DFT (PBEsol) predicts that PtCu3 (P4/mmm) (on the lattice of CoCu3) has a DOS within ~0.2 eV of EF of 0.421 states/eV per atom and an avg. Fermi velocity vF of 7.106 10⁵ m/s. DFT-LDA gives Ag2ZnGeS4 (No. 82) (-0.75% biaxial strain in the (001) plane) a cell parameter a of 5.519 Å, a c-axis lattice parameter of 10.54 Å, a crystal density of 4.986 g cm⁻³, a ⟨dNN⟩ of 2.296 Å, a minimum distance from Ag to its nearest neighbors of 2.447 Å and a longest Ag bond length in the first coordination shell of 2.467 Å. In the lab, unstrained Ag2ZnGeS4 (tetragonal) shows a density of 4.6799 g/cm³ (calculated from X-ray lattice parameters). GFN1-xTB (tight binding) predicts that RuCo2NiSi8 (P2/m) (-1% biaxial strain in the (001) plane) has a volume per atom of 14.5 Å³/atom. optB88-vdW predicts that WMoAsP (No. 25) (+1.5% uniaxial strain along [010]) has a DOS within ~0.4 eV of EF of 0.478 states/eV per atom.